At the PBEsol on HSE06 geometries level, a Zr dopant on a Hf site adjacent to a Sn dopant on a Hf site (ZrHf–SnHf) in monoclinic HfO2 (P21/c, No. 14) (charge -1, spin 1/2, about C1 symmetry, nucleus: Hf with 7 O at 2.06 to 2.23 Å, 4.0 Å from the atom with the most spin) (remark: this charge is never the stable one; the isotropic part lacks core polarization) shows a Hf-177 isotropic HFCC of 7.87 MHz and a ¹⁷⁷Hf dipolar HFC A_dip (A∥ = A_iso + 2A_dip) of 0.83 MHz.